First-principles data

[r2SCAN+D3(BJ)] LiLaTi2O6 [Pmm2], Hf incorporated on the Ti sublattice, 1 out of 8 (remark: doubtful: it includes the strain energy of another functional's geometry): substitution energy E_sub = -0.68 eV
[HSE06@PBE] GeSn2N4 [Pm]: calculated largest Eg near the Fermi energy = 1.420 eV, calculated energy of the lowest unoccupied state relative to the highest occupied state = 1.420 eV
[MACE-MPA-0 (machine-learned potential)] GeSi5 [C2/m]: formation energy from the elements = 0.01 eV/atom
[HSE06@PBE] NaLi2H3(10-10) surface [P-3m1], 13.1 Å thick film: calculated electronic band gap = 3.79 eV